DFT results

Ge2 O6 Ti1 (P42/mnm) / DFT-r2SCAN / incompressibility 245 GPa
CaAcV2O6 (Pmc21) / DFT-r2SCAN (remark: the magnetic order is undecided) / net spin moment 0.00 μ_B/atom